Calculated properties

With harmonic transition-state theory on RPBE//rev-vdW-DF2, we obtain for the elementary step Hf(NH3)I4* → HfI4* + NH3* on HfN(100) with mixed Hf/N termination (remark: only an estimate, as no saddle converged) a log10 of the forward rate constant in s⁻¹ (200 °C) of 8.2, a log10 of the forward rate constant in s⁻¹ (300 °C) of 9.3, a log10 of the forward rate constant in s⁻¹ (400 °C) of 10.1 and a log10 of the backward rate constant in s⁻¹ (300 °C, per site at unit coverages) of 8.8.
With BEEF-vdW on rescaled rev-vdW-DF2 geometries, we obtain for subsurface interstitial H under the Sc-terminated ScSi(010) surface (axes c < a < b, the most weakly bound atom of an adsorbed layer of 10.3 H atoms/nm² (6 per cell), with the others left on the surface, most stable site up to 2.15 Å deep) (remark: the same calculation in rev-vdW-DF2 missed its lab check on pure metals) an energy relative to H on the surface of 0.62 eV.
With r²SCAN on HSE06 geometries, we obtain for a substitutional Au impurity neighboring Fe in an interstitial position (Au_Si–Fe_i) in c-silicon (charge -1, spin 2, about Cs symmetry, nucleus: Au with 4 Si at 2.32 to 2.44 Å and 1 Fe at 2.53 Å, part of the defect, 2.53 Å from the atom with the most spin) (remark: transition-metal guests' couplings missed their lab check; the ground state is unsure) an isotropic ¹⁹⁷Au hyperfine coupling a of 1.36 MHz and an axial ¹⁹⁷Au hyperfine coupling b (A∥ = a + 2b) of 2.03 MHz.
With r²SCAN on r²SCAN+rVV10 geometries, we obtain for a C atom (bonded to H and 2 C, and to Ir of the surface) of intact adsorbed (1,5-cyclooctadiene)(ethylcyclopentadienyl)iridium on pristine Ir(111) (adsorbed at an areal density of 0.63/nm²) (remark: partly dissociated, with a bond stretched by over 18%) a Bader charge of C (ground state) of -0.08 e, a Bader charge of C (with the core hole, counting its charge) of -1.03 e and an adsorbate's gain of Bader electrons with the core hole (which overstates the charge transfer) of 0.86.
Calculations on a missing In atom near the Al2O3/InP(001) interface, In-terminated on the InP side (3.5 Å into the InP from interface 1, the upper cation-terminated (001) face of InP against Al2O3, at a site bonded to 4 P, Fermi level at the VBM of InP, against tetragonal In) with DFT (r2SCAN) (remark: one site in one model; includes a wider rearrangement of the stack; not checked against measurements) yield a formation energy (charge -1) of 3.77 eV.
Calculations on a normal Si–Si bond in the vicinity of the Si0.5Ge0.5(001)/SiO2 interface (Si0.5Ge0.5 at the in-plane lattice constant of Si) (1.6 Å into the Si0.5Ge0.5 from interface 1, total charge 0, reaction: Si-Si + HCl → Si-Cl + H-Si) with DFT (r2SCAN) (remark: one path at one site in one model; not checked against measurements) yield an energy of the initial state relative to the neutral site alone and HCl in the gas of 0.51 eV and an energy of the final state relative to the neutral site alone and HCl in the gas of 1.01 eV.
Calculations on an ordered monolayer of the carboxylic acid C12H24O3 (R-COOH → RCOO* + H*, R = 11-hydroxyundecyl, H* on a surface anion) on bare (001)-oriented monoclinic HfO2 surface (2.53 × 10¹⁴ molecules/cm², 2 per cell) with BEEF-vdW on rev-vdW-DF2 geometries (remark: not checked against measurements; the surface may rebuild to a lower form; includes a rearrangement of the surface) yield a reaction energy per molecule (from the uncoated surface and the gas, negative if favourable) of -2.71 eV.
With DLPNO-CCSD(T)/CBS//B3LYP-D4 plus ωB97M-V/SMD solvation with no outer waters, we obtain for the exchange equilibrium [Ge(C2H3O2)(OH)5]^2- + C2H4O2 <=> [Ge(C2H3O2)2(OH)4]^2- + H2O in aqueous medium (ligand, in any protonation state: acetate) (remark: not checked against measurements, and ωB97M-V/SMD's mean absolute error on binding constants is 9.3 log units) a log10 of the equilibrium constant at 25 °C of 4.0.
Calculations on the Si-terminated PtSi(011) surface with one Si atom at 1.9 Å depth replaced by Zr (lattice constants ordered b < a < c) with BEEF-vdW on rescaled rev-vdW-DF2 geometries (remark: the same calculation in rev-vdW-DF2 missed its lab check on pure metals) yield a substitution energy (Zr taken from solid Zr, Si returned to solid Si) of 0.31 eV and a segregation energy (from the like site 5.1 Å deep, negative if this site is favored) of -0.02 eV.
With DFT (r2SCAN), we obtain for a Zn atom (neighbours O at 1.88, 1.89 and 1.91 Å; nearest metal Ga at 3.20 Å; 2.55 Å from the defect) at an O vacancy (charge +2; the missing O was bonded to 1 Ga and 3 Zn; nearest metals Zn at 2.3 Å, Zn at 2.4 Å, Zn at 2.6 Å, Ga at 3.0 Å and Zn at 3.4 Å) in amorphous In-Ga-Zn oxide (In:Ga:Zn = 2:1:3) (remark: such values missed their lab check; a learned potential made the glass) a quadrupole coupling C_Q of ⁶⁷Zn of 50.5 MHz and a field-gradient asymmetry η of 0.29.
Calculations on V_O defect in the interface region of HfO2 on Si(001) (1.1 Å into the amorphous HfO2 from interface 1, the upper (001) face of Si against HfO2, total charge +2, reaction: H in the O vacancy + H on a nearby anion → the vacancy + H2) with hybrid DFT (HSE06) (remark: one path at one site in one model; not checked against measurements) yield a forward barrier of 2.87 eV, a reverse barrier of 0.03 eV and a reaction energy (final less initial state) of 2.84 eV.
Calculations on an O atom (bonded to 2 In and 1 Ga at 1.86 to 2.24 Å) in amorphous In-Ga-Zn oxide (In:Ga:Zn = 3:1:1) (defect-free, quenched sample 6) with HSE06 on r²SCAN geometries (remark: such values missed their lab check; a learned potential made the glass) yield a quadrupole coupling C_Q of ¹⁷O of 2.71 MHz.
With hybrid DFT (HSE06), we obtain for Mn in an interstitial position (Mn_i) in zinc blende aluminum arsenide [F-43m, No. 216] (each chemical potential set to the energy per atom of the pure element) (remark: a lower state may be missing; a hybrid suits this metal reservoir poorly; not checked against measurements) a formation energy with Fermi level in mid gap of 0.98 eV, a most stable charge with Fermi level in mid gap of 2 e, a formation energy with Fermi level at valence band top (charge +2) of -1.11 eV, a formation energy with Fermi level at valence band top (charge +1) of 0.34 eV and a formation energy with Fermi level at valence band top (charge 0) of 2.29 eV.
Calculations on the etch step *OH + *OH → *O + H2O(g) (H2O forming from OH and a neighbouring OH; once the site has reacted with 2 HCl) on pristine IrO2(110) surface (simulation cell with a 1.20 nm² cross-section parallel to the surface) with r²SCAN+rVV10 (remark: a structure isn't fully relaxed; the initial surface may have a lower form) yield a zero-point correction to the reaction energy (to the separated products) of -0.20 eV.
Calculations on As-substituted diamond (Fd-3m, As/(As+C) = 3.12%, As content 5.5×10²¹ cm⁻³) (regularly spaced neutral dopants, constrained to the pristine r2SCAN cell, no SO coupling) with LAK on r²SCAN geometries (remark: not checked against measurements; the Fermi level is uncertain) yield a Fermi level above the conduction band edge of 0.585 eV.
With DFT (PBEsol), we obtain for the band of the Ti-Cl stretch of Cl bonded to Ti (one mode per cell) at the reacting site after the step TiCl4 → TiCl3* + Cl* on bare Rh(111) surface (cell covering 1.0 square nanometres) (remark: the product may have lower forms) a mean length of the stretching bonds of 2.206 Å.
Calculations on the reaction H2O(g) → O(surface) + H2(g) on H-passivated Ge(110), one H per top Ge, with 26.5 nm⁻² O added by adsorption (simulation cell with a 1.36 nm² cross-section parallel to the surface) with HSE06//r²SCAN+rVV10 (remark: r2SCAN+rVV10 missed its lab check on metals; a rebuilt layer, which a real surface needn't reach) yield a mean reaction energy (from zero up to this coverage) of 0.15 eV.
With finite-field PBEsol, we obtain for those unreacted N-H bonds that were held in place (9 per cell) around the step N-H* + HfCl4 → N-HfCl3* + HCl on (10-10) surface of GaN with one NH2 group bonded to each outermost gallium and one hydrogen atom to each outermost nitrogen (cell covering 1.0 square nanometres) (remark: not checked against measurements; each bond is taken as a local mode) a summed infrared intensity of their stretches (before the step, field normal to the surface) of 63 km/mol.
With LAK on r²SCAN geometries, we obtain for Ge_N-doped cubic BN (F-43m) at 1.56% N-site occupancy (1.3×10^21 cm^-3) (regular array of uncharged dopant atoms, r2SCAN-optimized cell of the undoped host, site point group 3m, spin-orbit effects omitted) (remark: not checked against measurements; another form is close in energy, and other methods may prefer it; other states lie between the host-like edges) a computed change in the band gap on doping (between the host-like band edges) of 0.175 eV.
Calculations on the band of the antisymmetric Co-C stretch of CH bonded to two C and Co (one mode per cell) at the reacting site after the step CoCp(CO)2 → Co(C5H5)(CO)* + CO* on bare Mo(110) surface (cell covering 1.1 square nanometres) with rev-vdW-DF2 (remark: such values missed their lab check in r2SCAN+rVV10; the product may have lower forms) yield a harmonic wavenumber of 349 cm-1.
With HSE06 on r²SCAN geometries, we obtain for an O atom (bonded to 3 In; 3.22 Å from the defect) at an O vacancy (charge 0; the missing O was bonded to 3 In and 1 Ga; nearest metals In at 1.9 Å, In at 2.1 Å, In at 2.4 Å, Ga at 2.4 Å and Ga at 3.7 Å) in amorphous indium gallium zinc oxide with an atomic ratio of In:Ga:Zn = 3:2:1 (remark: such values missed their lab check; a learned potential made the glass; it may ionize in a larger cell) a quadrupole coupling C_Q of ¹⁷O of 4.74 MHz.
With DFT (PBEsol), we obtain for the band of the rock of CH3 bonded to N (the 3rd highest in wavenumber of 3 such; one mode per cell) at the reacting site after the step SiMe3(NMe2) → SiMe3* + NMe2* on bare W(110) (1.1 nm² cell) (remark: such values missed their lab check in r2SCAN+rVV10; the product may have lower forms) a harmonic wavenumber of 1027 cm-1.
Calculations on MgZnO2 (Pmc21) with Ga on 12.5% of the Zn sites (2.6×10²¹ cm⁻³) (ordered alloy, periodic array of neutral dopants, at the undoped r2SCAN lattice, no spin-orbit coupling) with TASK on r²SCAN geometries (remark: not checked against measurements) yield a band velocity relative to the undoped band's (corrected for the array's band folding, at the Fermi surface) of 1, a spectral weight kept by the unfolded band (at the Fermi surface) of 96 %, a share of the band on Ga (at the Fermi surface) of 9.2 % and a share of the band on the replaced atom before doping (at the Fermi surface) of 4.3 %.
With LAK ΔSCF on r²SCAN geometries, we obtain for a Si atom (bonded to 3 O at 1.63 to 1.66 Å and 1 Si at 2.51 Å; 1.4 Å from the defect's centre; 4.8 Å into the amorphous SiO2 from the electrode's outer plane) at an O vacancy (3.8 Å into the amorphous SiO2 from the electrode's outer plane) in a stack of amorphous SiO2 between Ru(0001) electrodes with 1.1 more O per nm² (remark: atoms' shifts narrowly missed their lab check; one small model of the interface; the oxide's binding energies are probably too high) a core-level Si 2p binding energy (from the Fermi level, calibrated to one measured line) of 102.77 eV.
Calculations on a surface O atom (bonded to H and In, and to Al of the adsorbate; 0.7 Å above the adsorbate-free surface's top heavy atom) beside the adsorbed product of the step O-H* + O-AlCl2* → (O)2AlCl* + HCl (earlier: AlCl3 monomer binds at O-H and loses Cl as HCl) on amorphous InGaZnO4 bearing 6.9 OH groups per square nanometer (adsorbed at an areal density of 0.86/nm²) with r²SCAN on r²SCAN+rVV10 geometries (remark: one small patch, and a learned potential made the glass; the surface is metastable, as it has a lower form; the product may have lower forms) yield a Bader charge of O (ground state) of -1.42 e and a Bader charge of O (with the core hole, counting its charge) of -0.99 e.
With HSE06 on r²SCAN geometries, we obtain for an O atom (bonded to 2 In and 1 Ga; 2.75 Å from the defect) at an O vacancy holding one H (charge +1; as H on metal; the missing O was bonded to 2 In and 1 Ga; nearest metals Ga at 1.7 Å, In at 2.1 Å, In at 2.3 Å, Ga at 3.4 Å and Ga at 3.5 Å) in indium gallium oxide (amorphous, 1 In per 2 Ga) (remark: such values missed their lab check; a learned potential made the glass) a quadrupole coupling C_Q of ¹⁷O of 6.16 MHz.
Calculations on the [Hf(C2H4NO2)2(OH)3]⁻ anion in water (pentagonal bipyramidal, singlet, ligand bound by 2 amine N and 2 carboxyl O; ligand, in any protonation state: glycinate) with B3LYP-D4/C-PCM with no outer waters yield a highest harmonic wavenumber of 3850 cm-1.
With RPBE ΔSCF on r²SCAN+rVV10 geometries, we obtain for a surface Al atom (bonded to 6 Al, and to N of the adsorbate; 1.3 Å below the adsorbate-free surface's top heavy atom; one of 2 alike) beside reacted NF3 (split into N (on Al) and 3 × F (on Al)) on bare Al(111) (coverage 0.91 per nm²) (remark: its lab check passed, but had no case like this; other products may be lower) a core-level Al 2p3/2 binding energy (from the Fermi level, calibrated to one measured line) of 72.90 eV and a core-level Al 2p3/2 binding-energy shift (relative to the substrate's own line) of 0.26 eV.
With r²SCAN+rVV10, we obtain for the reaction Si-N + HBr → Si-Br + H-N of one molecule with one Si-N bond in a-SiBCN (8 at.% H, Si28B24N54C8H10 supercell) (at one 1.67 Å bond picked as typical, with the attacked Si bonded to 3 N and 1 C, and the leaving N to 3 Si at angles of 124° and 140° to the bond, with the molecule beside it, before it reacts) (remark: the glass is a bond-switching model; other bonds change too) a Bader charge of the attacked Si of 2.94 e, a Bader charge of the leaving N of -2.31 e, a Bader charge of the molecule's Br of -0.16 e and a Bader charge of the transferred H of 0.04 e.
With rev-vdW-DF2//r²SCAN+rVV10, we obtain for the reaction Sc(CO)* + CO(g) → Sc(CO)2* at a top Sc atom (originally bonded to 6 F) on ScF3(100) surface at a six-coordinate site (simulation cell with a 1.62 nm² cross-section parallel to the surface) (remark: not checked against measurements; a state may be metastable) a reaction energy of the ligand's uptake of 0.66 eV.
Calculations on Si–N bond cleavage in Si(NHSiH3)(NH2)2-NH2 (a silicon nitride cluster model) by HF2⁻ with NH4⁺ in aqueous solution (reactants plus 3 explicit H2O, preformed etchant complex conc. 1 M, associative mechanism) with ωB97M-V/SMD//B3LYP-D4 (remark: this method missed its lab check) yield a Gibbs energy of the reactant complex relative to the separated reactants (25 °C) of 6.2 kJ/mol, a Gibbs energy of the first transition state relative to the separated reactants (Si-F forms, 25 °C) of 19.2 kJ/mol, a Gibbs energy of the intermediate relative to the separated reactants (adduct, 25 °C) of -34.7 kJ/mol, a Gibbs energy of the second transition state relative to the separated reactants (Si-N breaks, 25 °C) of -9.5 kJ/mol and a Gibbs energy of the product complex relative to the separated reactants (25 °C) of -62.6 kJ/mol.
Calculations on an In atom (bonded to 4 O; 3.41 Å from the defect) at interstitial H (charge -1; as H on metal; nearest metals In at 1.7 Å, Ga at 2.6 Å, In at 2.8 Å, In at 3.0 Å and In at 3.4 Å) in indium gallium oxide (amorphous, 2 In per 1 Ga) with HSE06 on r²SCAN geometries (remark: such values missed their lab check, which had only other elements; a learned potential made the glass; usually not the lowest form at this charge; includes a lasting rearrangement of the glass) yield a quadrupole coupling C_Q of ¹¹⁵In of -201 MHz.